α-cristobalite SiO2(101) with 4.9 single silanols per nm², reaction O-Mn(C5H5)* + H2S → O-Mn(SH)* + CpH (co-reactant's ligand exchange; following O-H* + MnCp2 → O-Mn(C5H5)* + CpH; the grafted Mn is bonded to one O and one OH of the surface), 1.63 nm² cell by transition-state theory on HSE06-D3(BJ)//r2SCAN+rVV10 (remark: r2SCAN+rVV10 missed its lab check on barriers; the reference surface isn't in its lowest form; the reference surface relaxed to a lower form) → log₁₀ of the rate of crossing the barrier from the gas, per free site, in s⁻¹, at p = 1 Torr and T = 100 °C 4.1, log₁₀ of the rate of crossing the barrier from the gas, per free site, in s⁻¹, at p = 1 Torr and T = 200 °C 3.7, log₁₀ of the rate of crossing the barrier from the gas, per free site, in s⁻¹, at p = 1 Torr and T = 300 °C 3.4, log₁₀ of the rate of crossing the barrier from the gas, per free site, in s⁻¹, at p = 1 Torr and T = 400 °C 3.3, common logarithm of the rate constant in s⁻¹ for the adsorbed reactant to cross the barrier at 100 °C 8.2, common logarithm of the rate constant in s⁻¹ for the adsorbed reactant to cross the barrier at 200 °C 9.0